First-principles data

| compound | space group | case | functional | remark | result |
|---|---|---|---|---|---|
| TaMoS3Se | P3m1 | - | SG4 | - | density of states within about 0.4 eV of the Fermi level 0.351 states/eV per atom |
| Mg3Cd4Se2Te5 | P1 | Hg substituting for Cd (site 1 of 4), 1 in 8 | MS1 | doubtful: it includes the strain energy of another functional's geometry | substitution energy 0.49 eV |
| BeP2 | C2/c | (001) face, 11.2-Å-thick slab | HSE06 | - | computed band gap 1.32 eV |
| Ge7S3SeTe3 | P1 | Al-for-Ge substitution (next to 1 S and 2 Se), on 1 of 14 sublattice sites | LDA | doubtful: it includes the strain energy of another functional's geometry | substitution energy -0.44 eV |
| KHoS2 | R-3m | - | HSE06 | not the ground state | net magnetic moment 1.00 μB per atom |
| Sc6Ge2PTe3 | C2/m | - | r2SCAN+D3(BJ)-ATM+SOC | - | density of states within about 0.4 eV of the Fermi level 0.267 states/eV per atom |
| Ba4BiTeO | Cmcm | neutral Te vacancy, 28-atom cell | r²SCAN | - | density of states within about 0.4 eV of the Fermi level 0.697 states/eV per atom |
| Ru8GeSi7 | P4/mmm | neutral vacancy on the Ru sublattice (next to 8 Si), 32-atom cell, chemical potentials of the pure elements | HSE06 | doubtful: it includes the strain energy of another functional's geometry | formation energy 3.25 eV |